DFT results

BaCaMg2In4 (space group #166) / r²SCAN / L* (CIELAB colour) 86 / CIELAB a* (+ red, − green) -3 / b* coordinate in CIELAB colour space 3 / CIELAB chroma 4
Zr3Ta (space group #59) / r²SCAN / L* (CIELAB colour) 78 / CIELAB a* (+ red, − green) 3 / b* coordinate in CIELAB colour space 0.00 / CIELAB chroma 3
Mg8Pt2Cu (space group #12) / r²SCAN / L* (CIELAB colour) 90 / CIELAB a* (+ red, − green) -2 / b* coordinate in CIELAB colour space 5 / CIELAB chroma 5
YMgRh2 (space group #123) / r²SCAN / L* (CIELAB colour) 79 / CIELAB a* (+ red, − green) 0.00 / b* coordinate in CIELAB colour space 13 / CIELAB chroma 13
Zr2NiPdAg2In2 (space group #115) / r²SCAN / L* (CIELAB colour) 71 / CIELAB a* (+ red, − green) -1 / b* coordinate in CIELAB colour space -1 / CIELAB chroma 1
ScRh6SiAs3 (space group #187) / r²SCAN / L* (CIELAB colour) 76 / CIELAB a* (+ red, − green) 2 / b* coordinate in CIELAB colour space 0.00 / CIELAB chroma 2
AgTe2Se (space group #107) / r²SCAN+rVV10 / L* (CIELAB colour) 88 / CIELAB a* (+ red, − green) 3 / b* coordinate in CIELAB colour space -3 / CIELAB chroma 4
MgIn12Sn3 (space group #123) / r²SCAN / L* (CIELAB colour) 95 / CIELAB a* (+ red, − green) 0.00 / b* coordinate in CIELAB colour space 0.00 / CIELAB chroma 0.00
Mg16GaAl12 (space group #217) / r²SCAN / L* (CIELAB colour) 94 / CIELAB a* (+ red, − green) 0.00 / b* coordinate in CIELAB colour space 0.00 / CIELAB chroma 0.00
CoPd (space group #166) / r²SCAN / L* (CIELAB colour) 86 / CIELAB a* (+ red, − green) 1 / b* coordinate in CIELAB colour space 1 / CIELAB chroma 1
ErPtIn (space group #189) / r²SCAN / L* (CIELAB colour) 75 / CIELAB a* (+ red, − green) -1 / b* coordinate in CIELAB colour space -2 / CIELAB chroma 2
ScZrIrPd (space group #216) / r²SCAN / L* (CIELAB colour) 72 / CIELAB a* (+ red, − green) 9 / b* coordinate in CIELAB colour space 16 / CIELAB chroma 18
La2Rh3Bi2 (space group #199) / r²SCAN / L* (CIELAB colour) 72 / CIELAB a* (+ red, − green) 2 / b* coordinate in CIELAB colour space 3 / CIELAB chroma 3
Sr2Au3Sn6 (space group #189) / r²SCAN / L* (CIELAB colour) 81 / CIELAB a* (+ red, − green) 5 / b* coordinate in CIELAB colour space 1 / CIELAB chroma 5
HoTl3 (space group Pm-3m) / r²SCAN / L* (CIELAB colour) 89 / CIELAB a* (+ red, − green) 1 / b* coordinate in CIELAB colour space 6 / CIELAB chroma 6
Ra5Al5Pb (space group #187) / r²SCAN / L* (CIELAB colour) 79 / CIELAB a* (+ red, − green) 0.00 / b* coordinate in CIELAB colour space 2 / CIELAB chroma 2